Computed values

formula & system & functional & remark & q$_{Bader}$ of the kicked Ge (before the kick) [e] & average net atomic charge (Bader) per Si atom bonded to it before the recoil is applied [e] \\
\hline
Si0.5Ge0.5(100)-(2×1), with one H on each dimer atom, then modified (H replaced by Cl: 6.5 per nm²) & recoil ejection of GeCl from the surface, kick along the outward normal to the group GeCl as a whole, which has 3 Ge-Si bonds to the surface and whose Ge lies 2.09 Å below the highest atom, 1.22 nm² cell at 0 K & DFT-r2SCAN & Bader's method divides the host's own bonds unreliably & 0.21 & 0.48 \\